Sc4Ni2PtCu (R-3m)
functional: r²SCAN
3d orbital population per Cu atom (occupied states): 9.7
copper 3d band centre (filled states only, Fermi level at zero): -3.49 eV

intermetallic PdPt₂Cu (Imma)
functional: r²SCAN
unscreened free-electron (Drude) plasma energy: 6.74 eV
lowest principal unscreened plasma frequency: 6.26 eV
−ε1/ε2 at 633 nm: 1.0
fraction of incident sunlight absorbed by an opaque specimen: 22 %
T_vis of a 10 nm film: 23 %
spectral extent of optical hyperbolicity: 0.00 eV